First-principles data

With PBEsol, we obtain for trigonal ordered Si0.5Sn0.5 in P3m1, No. 156 a cell volume per atom of 26.8 Å3/atom.

Calculations on trigonal Zr2VCN2 in P-3m1, No. 164 with revTPSS (remark: doubtful) yield a cell volume per atom of 11.2 Å3/atom.

Calculations on Ni2AuIn3 in Cccm (at 7.5 GPa) with SevenNet-l3i5 (machine-learned potential) yield a cell volume per atom of 18.3 Å3/atom.

With PBEsol, we obtain for trigonal Al2InGa3Sb6 in P31m, No. 157 ((0001) in-plane biaxial strain of -1.2%) a cell volume per atom of 29.2 Å3/atom.